First-principles data

With MS0, we obtain for the (100) surface of BaSrCa2Sb2O (I4mm) (12.0 Å film) (remark: doubtful: it includes the strain energy of another functional's geometry) a surface energy γ of 0.9 J m-2.